DFT results

## HfAuZn4 (P6/mmm)
PET-MAD-S 1.6 (machine-learned potential) results
remark: without LO-TO splitting
highest phonon wavenumber at q = 0 (without LO–TO splitting): 228 cm⁻¹

## tetragonal Rh4Mo (I4/m)
PBEsol results
remark: without LO-TO splitting
highest phonon wavenumber at q = 0 (without LO–TO splitting): 224 cm⁻¹

## monoclinic Zr2HfSe2Te4 (Cm)
rVV10 results
remark: without LO-TO splitting
highest phonon wavenumber at q = 0 (without LO–TO splitting): 215 cm⁻¹

## tetragonal NiPdSrSb2 (P4/nmm)
SevenNet-l3i5 (machine-learned potential) results
remark: without LO-TO splitting
highest phonon wavenumber at q = 0 (without LO–TO splitting): 159 cm⁻¹